C₃₂H₂₂As₂N₄O₂ [P-1, triclinic] by r2SCAN+rVV10 -> average partial charge on carbon by Bader partitioning 0.05 e, average partial charge on hydrogen by Bader partitioning 0.08 e, average partial charge on arsenic by Bader partitioning 2.01 e, average partial charge on oxygen by Bader partitioning -1.19 e, average partial charge on nitrogen by Bader partitioning -1.28 e
PrNi2Sb2 [P4/nmm] by r2SCAN -> ε2^inter(3 eV) 11, ε2^inter(5 eV) 8.6